Be$_2$CdHgS$_4$ in I$\bar{4}$, #82
functional: HSE06
calculated band gap: 2.90 eV

NiPt2Au9 in C2/m, -1.5% biaxial strain in the (001) plane
functional: PBEsol
calculated band gap: 0.00 eV

TaNiSi in C2/m
functional: r2SCAN
calculated band gap: 0.00 eV

ZnAlAsSe in R3m, #160
functional: DD-RSH-CAM
calculated band gap: 2.73 eV

Al3NPAs in Imm2, at 5 GPa
functional: r2SCAN
calculated band gap: 0.95 eV

MgAu$_3$ in I4/mmm, #139, same cell size and shape as TiAu$_3$
functional: HSE06
calculated band gap: 0.00 eV

CsRbNa2S2 in P4mm
functional: HSE06
calculated band gap: 3.38 eV

CsVN2 in Fd-3m
functional: TASK
calculated band gap: 0.98 eV

SrCa$_2$Se$_3$ in P$\bar{3}$m1, #164
functional: r2SCAN
calculated band gap: 2.54 eV

K$_2$TiNbO$_6$ in Fm$\bar{3}$m, #225
functional: rSCAN
calculated band gap: 0.00 eV

SrHg2Ge2 in I4/mmm
functional: HSE06
calculated band gap: 0.00 eV

KSeAsS in Cc, #9
functional: HSE06
calculated band gap: 2.38 eV

chalcopyrite LiInSe$_2$ in I$\bar{4}$2d, #122
functional: r2SCAN
calculated band gap: 2.12 eV
expt.: LiInSe2 (Pna21): band gap 2.86 eV

YCd in R$\bar{3}$m, #166
functional: LDA
calculated band gap: 0.00 eV

MgHg$_2$ZnS$_4$ in I$\bar{4}$2m, #121
functional: vdW-DF3-opt1
calculated band gap: 0.68 eV

Hf$_8$Ir$_2$AgAu in I4/mmm, #139
functional: HSE06
calculated band gap: 0.00 eV